Computed values

V7Mo in I4/mmm, No. 139
functional: PET-OMat-S (machine-learned potential)
remark: without LO-TO splitting
highest Γ-point phonon frequency: 274 cm-1